PtPdLi₂H₆ in #148 by HSE -> calculated energy band gap 0.00 eV